First-principles data

P21/c HfO2 co-doped with 3.12% Al on the cation sublattice and 1.56% F on the anion sublattice (stress-free, one quasi-random Hf31AlO63F cell) was studied in DFT (LDA) (remark: not checked against measurements), where its short lattice constant of the pseudocubic cell equals 5.044 Å, its second-longest pseudocubic lattice parameter equals 5.123 Å and its longest edge of the pseudocubic cell equals 5.223 Å. Within r2SCAN-D4//ωB97X-D3(BJ), gaseous Ru(EtCp)2 (name: bis(ethylcyclopentadienyl)ruthenium) (remark: not checked against measurements) is found to have an adiabatic IP of 6.79 eV. Within DFT-HSE06, charge-compensated Y/Gd co-doped polar orthorhombic ZrO2 (Pca2_1) with Y on 6.25% and Gd on 6.25% of cation sites and vacancies on 3.12% of O sites (stress-free, one quasi-random Zr28Y2Gd2O62 cell) (remark: not checked against measurements; a more distorted form of the stress-free polar phase is lower) is found to have a mean electronic dielectric constant of 4.51. the dissociative attachment process e + SiCl2I → I⁻ + SiCl2 in the gas phase was studied in PBE0-D3(BJ)//ωB97X-D3(BJ) (remark: not checked against measurements), where its 0 K thermochemical limit for the reaction equals -1.35 eV. Within PBEsol on r2SCAN+rVV10 geometries, perovskite SrTiO3 with 1 Ti replaced by Al and 1 O by F in a supercell of 8 formula units (lowest arrangement found, stress-free, space group P1, pseudocubic axes a ≤ b ≤ c) (remark: not checked against measurements; its symmetry isn't settled) is found to have a mean Born effective charge Z*_aa of Al of 4.14 e, an avg. Al Born effective charge (BEC, bb component) of 4.14 e, a site-averaged BEC of Al along c of 3.41 e, a mean Born effective charge Z*_aa of O of -3.10 e, an avg. O Born effective charge (BEC, bb component) of -3.10 e and a site-averaged BEC of O along c of -2.97 e. Bis(cyclopentadienyl)dimethylhafnium adsorbed on a full inhibitor layer of aniline (bound by aniline → C6H6N* + ½ H2; 2.0 per nm²), less one molecule per cell, on pristine W(110) (1.48 nm² cell) was studied in r2SCAN+rVV10 (remark: not checked against measurements), where its adsorption energy for molecular (undissociated) adsorption, negative if favorable equals -1.86 eV. the Li–Br pair (neutral atoms, isolated) (lowest electronic state found, spin-unrestricted) was studied in scalar-relativistic r2SCAN, where its excess of α over β electrons at an interatomic distance of 1 Å equals 0.00, its excess of α over β electrons at an interatomic distance of 1.1 Å equals 0.00, its excess of α over β electrons at an interatomic distance of 1.2 Å equals 0.00, its excess of α over β electrons at an interatomic distance of 1.3 Å equals 0.00, its excess of α over β electrons at an interatomic distance of 1.4 Å equals 0.00 and its excess of α over β electrons at an interatomic distance of 1.5 Å equals 0.00. Within r2SCAN+rVV10, the etch step NF3(g) → F (on 1 Ti) + NF2 (on 1 Ti), where the NF2 is held only through its F, with no bond from its N to the surface (NF3 breaking its N-F bond) on pristine TiO2-terminated (001) facet of SrTiO3 in its tetragonal phase (1.21 nm² cell) (remark: not checked against measurements) is found to have an E_a from the adsorbed state of 0.38 eV, an energy of the transition state relative to the isolated reactants of -0.09 eV and a highest overall barrier between any state and a later state on the energy profile of 0.38 eV. The reaction Hf(hfac)4* → Hf vacancy + Hf(hfac)4(g) at a top Hf atom (originally bonded to 5 F and 1 O) on amorphous HfO2 surface with an F coverage of 6.7 nm⁻² (1.19 nm² cell) was studied in rev-vdW-DF2//r2SCAN+rVV10 (remark: not checked against measurements; a state may be metastable; crowded by its periodic images; one patch of a glass that a learned potential made; the surface is metastable, as it has a lower form), where its ΔE_des of the etch product equals 1.77 eV. An O atom (bonded to 1 In, 1 Ga and 1 Zn; to 1 In, 1 Ga and 2 Zn without the defect; 2.72 Å from the defect) at interstitial H (charge +1; as a hydroxyl; nearest metals Zn at 2.5 Å, In at 2.6 Å, Ga at 3.0 Å, In at 3.0 Å and In at 3.2 Å) in InGaZnO4 in the amorphous phase was studied in DFT-r2SCAN (remark: such values missed their lab check; a learned potential made the glass; includes a lasting rearrangement of the glass), where its NQCC C_Q for ¹⁷O equals 5.86 MHz and its EFG tensor asymmetry equals 0.38. Within rev-vdW-DF2, gaseous Ga2(C6H14NO)2(Me)4 (C6H14NO has SMILES CNCC(C)(C)C[O-]) (from the crystal with space group P21/c, 2 formula units per primitive cell, hypothetical packing copied from the Al analogue) is found to have a magnitude of the molecular dipole of 0.00 D, a ⟨Ga–O⟩ of 2.045 Å, a ⟨Ga–C⟩ of 1.984 Å and a ⟨Ga–N⟩ of 2.424 Å. Within RPBE on r2SCAN+rVV10 geometries, Y single atom on pristine 1T-phase HfSe2 monolayer, free-standing (remark: the same calculation in r2SCAN+rVV10 missed its lab check; may not be converged) is found to have an adsorption energy at the most stable site, relative to the isolated atom (positive = bound) of 3.74 eV and an energy at the penetration transition state, referenced to the free atom of -1.30 eV. Within RPBE, Ti diffusing through the bulk of bcc Mo (remark: the same calculation in r2SCAN missed its lab check) is found to have a migration barrier of the Ti_Mo–V_Mo complex of 1.32 eV. the reaction C2H5* + O* → C2H4* + OH* on Pt(111) was studied in harmonic transition-state theory on r2SCAN+rVV10//rev-vdW-DF2 (remark: the same calculation in rev-vdW-DF2 missed its lab check on barriers), where its common logarithm of the rate constant of the forward reaction in s⁻¹ per site, at 200 °C and unit coverages equals 0.2, its common logarithm of the rate constant of the forward reaction in s⁻¹ per site, at 300 °C and unit coverages equals 2.2, its common logarithm of the rate constant of the forward reaction in s⁻¹ per site, at 400 °C and unit coverages equals 3.7 and its log10 of the reverse reaction rate per site in s⁻¹ at unit coverages and 300 °C equals 0.6. Within DFT (LDA), perovskite-phase BaTiO3 with Zr occupying 3 of the Ti sites in 8 formula units (one quasi-random cell, stress-free, space group Cm, pseudocubic axes a ≤ b ≤ c) (remark: not checked against measurements; includes local shifts around the defects) is found to have a mean polar displacement Δ_Ti along a of 0.048 Å, a mean polar off-centring of titanium along the b axis of 0.118 Å and an average c-axis polar displacement of titanium atoms of 0.118 Å. An O atom (bonded to 2 In and 2 Zn; 2.94 Å from the defect) at an O vacancy holding one H (charge +1; as H on metal; the missing O was bonded to 3 In and 1 Zn; nearest metals Zn at 1.9 Å, In at 2.2 Å, In at 2.6 Å, In at 2.7 Å and Zn at 2.7 Å) in amorphous In-Zn oxide (In:Zn = 1:1) was studied in DFT-r2SCAN (remark: such values missed their lab check; a learned potential made the glass; the sign means little, as η is near 1), where its NQCC C_Q for ¹⁷O equals 1.54 MHz and its EFG tensor asymmetry equals 0.94. Interstitial O in beta-Ga2O3 (space group C2/m) (charge -1, spin 1/2, about Ci symmetry, nucleus: Ga with 4 O at 1.83 to 1.91 Å, 4.58 Å from the atom with the most spin, mean of 2 alike) was studied in PBEsol on HSE06 geometries (remark: this charge is never the stable one; the isotropic part lacks core polarization), where its gallium-69 contact hyperfine constant equals -4.58 MHz and its b(⁶⁹Ga) (axial hf term, A∥ = a + 2b) equals 0.61 MHz. Within rev-vdW-DF2//r2SCAN+rVV10, BF3 on an amorphous SiO2 film surface with [OH] = 4.1 nm⁻² (coverage 0.69 per nm², reacted: split into BF2 (on O) and F (on Si), 1 B-F bond opened) (remark: the same calculation in r2SCAN+rVV10 missed its lab check; one small patch, and a learned potential made the glass; the surface is metastable, as it has a lower form; other products may be lower) is found to have a reactive chemisorption energy, gas-phase reference (negative = exothermic) of -1.27 eV. An In atom (with a share of the trapped electrons; neighbours O at 2.09, 2.25, 2.35, 2.40, 2.42 and 2.46 Å; nearest metal In at 2.90 Å; 6.41 Å from the defect) at interstitial H (charge -1; as a hydroxyl; nearest metals Ga at 2.3 Å, In at 2.6 Å, Ga at 2.7 Å, In at 3.0 Å and Ga at 3.5 Å) in amorphous ternary oxide containing indium and gallium in a mole ratio of 2 to 1 was studied in DFT-r2SCAN (remark: a learned potential made the glass; it may ionize in a larger cell; metals trap two of the electrons, and in HSE06 such forms are almost never as stable as charge +1; includes a lasting rearrangement of the glass), where its excess s-electron population in the atomic sphere over that of the same atom in the absence of the defect equals 0.07. the surface reaction cyclo[CH(SiCl2)CHCHCHCH]* → (C5H5)* + SiCl2* over the Si-terminated (10-12) plane of NbSi2 was studied in harmonic transition-state theory on optB88-vdW//rev-vdW-DF2 (remark: the same calculation in rev-vdW-DF2 missed its lab check on barriers), where its 200 °C forward rate constant, log10(k/s⁻¹) equals 6.4, its 300 °C forward rate constant, log10(k/s⁻¹) equals 7.8, its 400 °C forward rate constant, log10(k/s⁻¹) equals 8.8 and its log10 of the reverse reaction rate per site in s⁻¹ at unit coverages and 300 °C equals 7.8. Within HSE06 on r2SCAN geometries, a Ga atom (bonded to 4 O; 3.05 Å from the defect) at an O vacancy (charge 0; the missing O was bonded to 1 In, 1 Ga and 1 Zn; nearest metals Zn at 1.5 Å, Ga at 1.6 Å, In at 2.5 Å, Ga at 3.1 Å and Ga at 3.1 Å) in amorphous mixed oxide of indium, gallium and zinc in the atomic proportions 1:3:2 (remark: such values missed their lab check; a learned potential made the glass) is found to have a ⁷¹Ga QCC (C_Q) of 17.9 MHz. gaseous Zr(MeCp)2Me(OMe) was studied in PBE0-D3(BJ), where its shortest Zr-C distance, centre to ligand equals 2.281 Å, its r_max(Zr–C), central atom to ligand equals 2.570 Å, its d(Zr-O), centre to ligand equals 1.939 Å, its intrinsic atomic orbital partial charge on the central zirconium equals 1.34 e and its net Bader charge on the Zr center equals 2.21 e. Within DFT-r2SCAN, a Zn atom (bonded to 5 O; to 4 O without the defect; 3.70 Å from the defect) at interstitial H (charge -1; as H on metal; nearest metals Zn at 1.6 Å, Zn at 1.9 Å, In at 2.7 Å, Zn at 2.9 Å and Zn at 2.9 Å) in amorphous ternary oxide containing indium and zinc in a mole ratio of 1 to 3 (remark: not checked against measurements; a learned potential made the glass; usually not the lowest form at this charge; includes a lasting rearrangement of the glass; without the cell's charged background, about 0.2 eV higher per unit of positive charge; with the core hole its sign may differ) is found to have an initial-state Zn 1s binding energy relative to the average for zinc in the defect-free film of 0.05 eV and an initial-state contribution to the Zn 1s binding energy shift, referenced to the same atom with no defect present of 0.00 eV. Within r2SCAN+rVV10, wurtzite AlN with La on 33.3% of the cation sites ((0001) film at -1% biaxial strain, one quasi-random Al32La16N48 cell, single domain) (remark: not checked against measurements) is found to have a stiffness coefficient C11 of 210 GPa, a stiffness coefficient C12 of 122 GPa, a stiffness coefficient C13 of 103 GPa, a stiffness coefficient C33 of 244 GPa and a stiffness coefficient C44 of 42 GPa. the surface reaction Mo(HF)N(ads) → MoN(ads) + HF(ads) on Mo/N-terminated β-Mo2N(001) was studied in rev-vdW-DF2 (remark: this method puts whole depositions too far uphill), where its energy change of the surface reaction, each species adsorbed on its own equals 0.26 eV. Within DFT-PBEsol, wurtzite Al0.67Sc0.33N with La on 8.33% of the cation sites ((0001) film at +1% biaxial strain, one quasi-random Al28Sc16La4N48 cell) (remark: the same calculation in r2SCAN+rVV10 missed its lab check) is found to have a piezoelectric coupling coefficient k_t^2 of 22.9 %. An I atom (bonded to Si, and to Co of the surface) of intact adsorbed SiH2I2 on bare CoSi2(111), ending in a Si-Co-Si trilayer (coverage 0.91 per nm²) was studied in RPBE ΔSCF on r2SCAN+rVV10 geometries (remark: its lab check passed, but had no case like this; at best metastable, as a reacted form is lower), where its E_B(I 3d5/2) (E_F = 0, calibrated to one experimental line) equals 620.45 eV. N(CH3)4⁺-assisted Si–O cleavage by aqueous OH⁻ in the Si(OSiH3)F2-OSiH3 model of SiO2 (3 further explicit waters, etchant at 1 mol/L, its parts already together, associative path) was studied in LC-ωPBE-D3(BJ)/SMD//B3LYP-D4 (remark: this method missed its lab check), where its ΔG of the reactant complex vs. separated reactants (25 °C) equals 28.5 kJ mol⁻¹, its Gibbs free energy of the first transition state (Si-O bond formation and H transfer) relative to the separated reactants at 25 °C equals 36.7 kJ mol⁻¹, its relative Gibbs energy of the intermediate adduct (25 °C, separated reactants taken as zero) equals -56.0 kJ mol⁻¹, its ΔG of TS2 vs. separated reactants (Si–O cleavage, 25 °C) equals 11.5 kJ mol⁻¹ and its relative free energy of the product complex (PC) at 25 °C, with the sum of the isolated reactants set to zero equals -48.0 kJ mol⁻¹. Within HSE06 on r2SCAN geometries, an O atom (bonded to 2 Ga and 1 Zn at 1.83 to 1.99 Å) (the higher in coupling of 2 such) in amorphous ternary oxide containing gallium and zinc in a mole ratio of 2 to 1 (defect-free, quenched sample 1) (remark: such values missed their lab check; a learned potential made the glass; the sign means little, as η is near 1) is found to have a NQCC C_Q for ¹⁷O of 4.65 MHz. the gas-phase reaction MoOCl4 + B(OH)(OSiH3)2 → Mo(OB(OSiH3)2)(OH)Cl4 (second reactant: a molecular model of boron's hydroxyl; surface modeled: silica) was studied in PBE0-D3(BJ)//ωB97X-D3(BJ) (remark: not checked against measurements), where its ΔH_rxn at 298 K equals 57.0 kJ mol⁻¹. Within r2SCAN-D4/SMD//B3LYP-D4, the aqueous-phase attack of the HF2⁻ ion that cleaves the Si–N bond of SiF3-NHSiH3 (a cluster representing silicon nitride) (3 further explicit waters, etchant at 1 mol/L, associative path) (remark: this method missed its lab check; the vibrations don't confirm a saddle) is found to have a ΔG‡(TS1) vs. separated reactants (Si–F formation, 25 °C) of 21.5 kJ mol⁻¹. Within optB88-vdW//rev-vdW-DF2, the *Al(N(CH3)2)2 + *RhF6 → *Al(N(CH3)2)2F + *RhF5 step over the Al–Rh-terminated RhAl (110) facet (remark: this method puts whole depositions too far uphill) is found to have an energy change of the surface reaction, each species adsorbed on its own of -4.34 eV.